When monoclinic Sr₃Os₂Tc₂O₁₂ (C2, no. 5) (transition: Curie) is calculated with r2SCAN linear response, mean field, the mean-field Curie temperature from linear-response theory is 1170 K. We ran r2SCAN linear response, mean field on LiMnAuAl (F-43m) (transition: Curie) and found that its mean-field Curie temperature from linear-response theory is 1357 K. We ran PBE linear response, mean field on Mn3Ru3BAs2 (P-62m) (transition: Curie) and found that its mean-field Curie temperature from linear-response theory is 640 K. We ran r2SCAN linear response, mean field on γ′-Fe4N (Pm-3m) (transition: Curie) and found that its mean-field Curie temperature from linear-response theory is 2113 K. We ran PBE linear response, mean field on orthorhombic Cu₂MnO₃ (Cmc2₁, no. 36) (transition: Curie) and found that its mean-field Curie temperature from linear-response theory is 422 K. We ran PBE+U linear response, mean field on rhombohedral CuCrF₆ (R3̄, no. 148) (transition: Curie) and found that its mean-field Curie temperature from linear-response theory is 525 K. When orthorhombic YCo₅ (Cmmm, no. 65) (transition: Curie) is calculated with PBE linear response, mean field, the mean-field Curie temperature from linear-response theory is 1479 K. When monoclinic Ni₃Fe₃Se₅S₃ (Cm, no. 8) (transition: Curie) is calculated with r2SCAN linear response, the mean-field Curie temperature from linear-response theory is 1267 K, the Weiss constant θ from linear-response J_ij is -282 K, the magnon bandwidth from linear-response theory is 270 meV and the magnon stiffness (linear response) is 2704 meV Å².